First-principles data

| Compound | System | Method | Remark | Result |
|---|---|---|---|---|
| bare (0001) face of ruthenium | reaction Ru(tmm)(CO)3 → C7H5O3Ru* + H* (by C-H scission; Ru(tmm)(CO)3 = tricarbonyl(trimethylenemethane)ruthenium) at a full inhibitor layer of pentanenitrile (bound by BuCN → C5H8N* + ½ H2; 2.5 per nm²), 1.57 nm² cell | r2SCAN+rVV10 | - | reacting C···H separation at the transition state 1.62 Å; reacting H···Ru separation at the transition state 1.64 Å; reacting C···Ru separation at the transition state 3.02 Å |
| bare (0001) face of cobalt | reaction Ru(EtCp)2 → C14H17Ru* + H* (by C-H scission; Ru(EtCp)2 = bis(ethylcyclopentadienyl)ruthenium) at a full inhibitor layer of 3-hexyne (bound by hexyne → C6H9* + ½ H2; 3.4 per nm²), 1.47 nm² cell | r2SCAN+rVV10 | an unconfirmed saddle | reacting C···H separation at the transition state 1.73 Å; reacting H···Co separation at the transition state 1.57 Å; reacting C···Co separation at the transition state 2.16 Å |
| bare (110) face of tungsten | reaction Hf(NMe2)4 → C8H23HfN4* + H* (by C-H scission; Hf(NMe2)4 = tetrakis(dimethylamido)hafnium) at a full inhibitor layer of butanoic acid (bound by nPrCOOH → C4H7O* + O* + ½ H2; 4.0 per nm²), 1.48 nm² cell | r2SCAN+rVV10 | an unconfirmed saddle | reacting C···H separation at the transition state 1.73 Å; reacting H···W separation at the transition state 1.99 Å; reacting C···W separation at the transition state 3.17 Å |
| bare (110) face of molybdenum | reaction Ru(EtCp)2 → C14H17Ru* + H* (by C-H scission; Ru(EtCp)2 = bis(ethylcyclopentadienyl)ruthenium) at a full inhibitor layer of trimethoxy(propyl)silane (bound by Si(nPr)(OMe)3 → SiC5H13O2* + CH2O* + ½ H2; 2.0 per nm²), 1.54 nm² cell | r2SCAN+rVV10 | an unconfirmed saddle | reacting C···H separation at the transition state 1.51 Å; reacting H···Mo separation at the transition state 1.85 Å; reacting C···Mo separation at the transition state 2.28 Å |
| bare (111) face of copper | reaction HfCp(NMe2)3 → C11H22HfN3* + H* (by C-H scission; HfCp(NMe2)3 = (cyclopentadienyl)tris(dimethylamido)hafnium) at a full inhibitor layer of 3-hexyne (bound by hexyne → C6H9* + ½ H2; 2.7 per nm²), 1.48 nm² cell | r2SCAN+rVV10 | an unconfirmed saddle; the inhibitors move aside, over an unknown barrier | reacting C···H separation at the transition state 2.12 Å; reacting H···Cu separation at the transition state 1.70 Å; reacting C···Cu separation at the transition state 3.05 Å |